With r²SCAN+D3(BJ), we obtain for Cs2CaClI3 (space group Immm) an effective mass of electrons of 0.36 mₑ.
With PBEsol, we obtain for ordered In0.2Al0.8N (space group I-4) an effective mass of electrons of 0.26 mₑ.
Calculations on gallium niobate (space group P2/c) with r2SCAN yield an effective mass of electrons of 1.08 mₑ.
With PBEsol, we obtain for Be1 Se2 Te1 Zn2 (space group Cm) an effective mass of electrons of 0.13 mₑ.